Simulation summary

a free-standing (100) film of 6 cation layers cut from polar orthorhombic (Pca21) HfO2 (polar axis c, with 1 HCl taken up on each face per 25 Å² cell) was studied in r²SCAN+rVV10 (remark: not checked against measurements), where its polar displacement at the film center normalized to the bulk value (along the bulk polar direction) equals 93 %, its in-plane polar displacement of cations relative to anions at the film centre (magnitude) equals 0.267 Å and its out-of-plane polar displacement of cations relative to anions at the film centre (magnitude) equals 0.000 Å.
an isolated slab with 8 metal-atom layers built from bulk ferroelectric Pca21 Hf₀.₅Zr₀.₅O₂ in the (011) orientation (polar axis c, Hf and Zr in alternate planes, at -3% biaxial strain, with 1 × (OH⁻ added on the positive face and H⁺ added on the negative face) per 35 Å² cell) was studied in r²SCAN+rVV10 (remark: not checked against measurements), where its polar displacement at the film center normalized to the bulk value (along the bulk polar direction) equals 95 %, its in-plane polar displacement of cations relative to anions at the film centre (magnitude) equals 0.172 Å and its mid-film polar displacement δz (cations relative to anions, z toward the positive face) equals 0.236 Å.